According to r2SCAN+rVV10, the reaction HBr(g) → Br(surface) + 1/2 H2(g) on initially bare Mo(100), after adsorbing 2.5 Br per nm² (0.79 nm² cell) (remark: this method missed its lab check; r2SCAN+rVV10's magnetism here may be an artefact) has a mean reaction energy between zero coverage and this coverage of -2.76 eV. According to rev-vdW-DF2//r2SCAN+rVV10, the reaction HBr(g) → HBr(surface, split or whole) on originally bare (11̄02) face of alpha-Al₂O₃ after uptake of 4.1 HBr molecules per square nanometer (1.22 nm² surface cell) (remark: not checked against measurements) has a mean reaction energy between zero coverage and this coverage of -1.85 eV and a mean differential reaction energy over the coverage step from 1.6 per nm² to this coverage of -1.83 eV. According to r2SCAN+rVV10, the reaction 1/2 S2(g) → S(surface) on ZrN(100) + 7.2 S/nm² (adsorbed on the bare surface) (0.84 nm² surface cell) (remark: not checked against measurements; a rebuilt layer, which a real surface needn't reach; the slab may be too thin) has a mean reaction energy between zero coverage and this coverage of -2.61 eV and a mean differential reaction energy over the coverage step from 4.8 per nm² to this coverage of -2.85 eV. According to HSE06//r2SCAN+rVV10, the reaction HF(g) → F(surface) + 1/2 H2(g) on initially bare GaN(10-10), after adsorbing 2.0 F per nm² (0.99 nm² cell) (remark: not checked against measurements) has a mean reaction energy between zero coverage and this coverage of -0.09 eV.